{"compound": "ScHfPd2", "space_group": "#123", "method": "r²SCAN", "reflectance at 450 nm [%]": 21, "reflectance at 550 nm [%]": 47, "reflectance at 633 nm [%]": 62, "reflectance at 650 nm [%]": 64}
{"compound": "Sc2NiAu", "space_group": "#123", "method": "r²SCAN", "reflectance at 450 nm [%]": 34, "reflectance at 550 nm [%]": 33, "reflectance at 633 nm [%]": 38, "reflectance at 650 nm [%]": 40}
{"compound": "Ca2GaAl3", "space_group": "#166", "method": "r²SCAN", "reflectance at 450 nm [%]": 57, "reflectance at 550 nm [%]": 52, "reflectance at 633 nm [%]": 61, "reflectance at 650 nm [%]": 62}
{"compound": "La5Sb2NSe", "space_group": "P4/mmm", "method": "r²SCAN+rVV10", "reflectance at 450 nm [%]": 31, "reflectance at 550 nm [%]": 27, "reflectance at 633 nm [%]": 25, "reflectance at 650 nm [%]": 24}
{"compound": "CrNi6In", "space_group": "#123", "method": "r²SCAN", "reflectance at 450 nm [%]": 62, "reflectance at 550 nm [%]": 68, "reflectance at 633 nm [%]": 71, "reflectance at 650 nm [%]": 70}
{"compound": "ZrTa3N6", "space_group": "#11", "method": "r²SCAN", "reflectance at 450 nm [%]": 37, "reflectance at 550 nm [%]": 32, "reflectance at 633 nm [%]": 29, "reflectance at 650 nm [%]": 29}
{"compound": "Zr5P2Se4", "space_group": "#166", "method": "r²SCAN+rVV10", "reflectance at 450 nm [%]": 39, "reflectance at 550 nm [%]": 54, "reflectance at 633 nm [%]": 53, "reflectance at 650 nm [%]": 53}
{"compound": "La2NiCuC", "space_group": "#123", "method": "r²SCAN", "reflectance at 450 nm [%]": 44, "reflectance at 550 nm [%]": 56, "reflectance at 633 nm [%]": 49, "reflectance at 650 nm [%]": 48}